Computed values

gallium aluminum antimonide (Ga$_5$Al$_2$Sb$_7$) (I-4m2, No. 119), [001] axis strained by +2.4%, remaining dimensions unchanged by r2SCAN -> average electron effective mass 0.04 m0
NaCaTlSn intermetallic (F-43m, No. 216) by EV93 (remark: doubtful: the gap is so narrow that the bands may be inverted) -> average electron effective mass 0.13 m0
Rb2LiAuH6 (I4/mmm) by TASK -> average electron effective mass 1.28 m0
Cl$_2$F$_3$ISi (Cmce, No. 64), at a pressure of 1 GPa by r²SCAN+D4+SOC -> average electron effective mass 1.62 m0
litharge (OPb), +4.5% [100]/[001] shear strain by SG4 -> average electron effective mass 0.32 m0
C$_2$H$_4$S$_2$ (Pna2$_1$, No. 33) by r²SCAN-L -> average electron effective mass 2.70 m0
CLi$_2$N$_2$ (I4/mmm, No. 139) by LDA -> average electron effective mass 0.70 m0
cesium chromium telluride (CsCrTe$_2$) (R3m, No. 160), (0001) plane strained biaxially by +1% by PBEsol -> average electron effective mass 0.33 m0
Cd$_5$PbS$_3$Se$_3$ (P3m1, No. 156), in the Cd$_5$HgS$_3$Se$_3$ lattice by r²SCAN+D3(BJ) -> average electron effective mass 0.24 m0
3C-CSi, (111) plane strained biaxially by +2% by GLLB-SC -> average electron effective mass 0.31 m0 [experiment: unstrained CSi (zincblende, F-43m): electron mass = 0.31 m_e]
La$_2$MgSe$_6$Si (R-3, No. 148) by PBEsol+D3 -> average electron effective mass 0.67 m0
MgSe$_2$Te$_4$Zn$_5$ (P3m1, No. 156) by PBEsol -> average electron effective mass 0.11 m0
ordered In$_{0.2}$Al$_{0.8}$As$_{0.8}$Sb$_{0.2}$ (I-4m2, No. 119) by PBEsol -> average electron effective mass 0.09 m0
cesium lanthanum cadmium selenide (CsLaCdSe$_3$) (Cmcm, No. 63) by PBEsol -> average electron effective mass 0.25 m0
Cl$_6$Ge$_2$Pb (C2/m, No. 12) by HSE06 -> average electron effective mass 0.52 m0
ordered Rb$_{0.5}$K$_{0.5}$ClF$_6$ (R-3, No. 148), (11-20) plane strained biaxially by +2% by PBEsol (remark: doubtful: two programs disagree under PBEsol) -> average electron effective mass 5.36 m0
weberite-type La$_3$NbO$_7$ (Pnma, No. 62), +2.4% equibiaxial strain in (100), other strain components zero by optPBE-vdW (remark: doubtful) -> average electron effective mass 1.52 m0
MgAgAlSe3 (Cm), -3% uniaxial strain along [010] by HSE06 -> average electron effective mass 0.18 m0
ordered Mg$_{0.25}$Zn$_{0.75}$S$_{0.25}$Te$_{0.75}$ (Amm2, No. 38), uniaxial strain ∥ [100]: -1% by PBEsol -> average electron effective mass 0.10 m0
CaGe$_8$Mg$_3$O$_{20}$ (Pm, No. 6) by mBJ -> average electron effective mass 0.40 m0
ordered PbSn$_3$Se$_{3.5}$S$_{0.5}$ (Cm, No. 8), (010) plane strained biaxially by +2% by r²SCAN+rVV10 -> average electron effective mass 0.21 m0
AgGaS2 (P3m1), +1.5% uniaxial strain along [11-20] by HSE06 (remark: doubtful: the cells may differ in a second way, such as a distortion that only some of them made, so their differences needn't come from the stated change) -> average electron effective mass 0.40 m0
ordered Rb$_{0.5}$Na$_{2.5}$As (Immm, No. 71) by r2SCAN (remark: doubtful: the gap is so narrow that the bands may be inverted) -> average electron effective mass 0.08 m0
CNNaO (Cmcm, No. 63), at a pressure of 8 GPa by HSE06+D3 -> average electron effective mass 1.12 m0
sodium indium nickel fluoride (Na$_2$InNiF$_8$) (P2/m, No. 10) by rev-vdW-DF2 (remark: doubtful) -> average electron effective mass 5.46 m0
lutetium aluminum hydride (LuAlH$_6$) (R-3m, No. 166), at a pressure of 8 GPa by PBEsol -> average electron effective mass 0.28 m0
RaSrSTe (R3m) by PBEsol -> average electron effective mass 0.40 m0
ordered Hf$_{0.5}$Ti$_{0.5}$NiSi (R3m, No. 160), -1.5% equibiaxial strain in (0001), other strain components zero by HSE06 -> average electron effective mass 0.56 m0
CBr3F3Ge (C2/m) by r²SCAN+D3(BJ) -> average electron effective mass 1.80 m0
C$_4$H$_{20}$Cl$_6$Ir$_2$O$_6$ (P-1, No. 2), (001) plane strained biaxially by -1.6% by r²SCAN+D3(BJ)-ATM (remark: doubtful) -> average electron effective mass 4.14 m0
potassium lanthanum tin oxide (KLaSn$_2$O$_6$) (I-42m, No. 121) by PBEsol -> average electron effective mass 0.32 m0
InO$_6$SbSc$_2$ (R3, No. 146) by r2SCAN -> average electron effective mass 1.81 m0